crystal; space group; functional; result
SnWMoS6; Cm; r2SCAN+rVV10; heat of formation -0.65 eV/atom
MgHgZn₂Te₃Se; Cm; HSE06; K0 45 GPa